Calculated properties

rev-vdW-DF2 predicts that CH2C(CH)OH adsorbed on Pt(111) has a shortest bond from adsorbate C to surface Pt of 2.03 Å, a C-H bond length within the adsorbate of 1.10 Å, a longest C-C bond length within the adsorbate of 1.50 Å, a C-O bond length within the adsorbate of 1.38 Å and a O-H bond length within the adsorbate of 0.98 Å.

rev-vdW-DF2 gives the cyclo[CH2CH2CHCHCH] ring adsorbed on Si-terminated PtSi(011) (b < a < c setting) a shortest bond from adsorbate C to surface Pt of 2.29 Å, a shortest bond from adsorbate C to surface Si of 1.90 Å and a longest C-C bond length within the adsorbate of 1.55 Å.